Computed values

- Ag2AlBZrO6 (space group R3m), on the lattice of K2AlBZrO6: PBE min. optical phonon freq. at Γ (imag. as negative) -209.7 cm^-1
- ZnTi2P2Cl2 (space group Cm): PET-OMat-S (machine-learned potential) average volume per atom 20.3 Å³ per atom
- ordered Mg0.5Zn0.5TiO3 (space group R3), -0.5% biaxial strain in the (0001) plane: PBE (remark: doubtful) harmonic average of the effective mass of holes over crystal directions 1.947 m_e
- Sr2SnTiO6 (space group I4/m): PBE (remark: without LO-TO splitting) maximum zone-center phonon frequency (no LO-TO splitting) 735 cm^-1
- Fe7Rh4Ni3 (space group Pm): PBEsol net magnetic moment μ 1.45 μB per atom
- PbSnCSe (space group P3m1): PBE (remark: doubtful: it includes the strain energy of another functional's geometry) E_f 0.51 eV/atom
- CrReO6 (space group P4mm): PET-OMAD-S (machine-learned potential) compression modulus 116 GPa
- L12 LaSn3: PET-MAD-S 1.6 (machine-learned potential) (remark: without LO-TO splitting) maximum zone-center phonon frequency (no LO-TO splitting) 127 cm^-1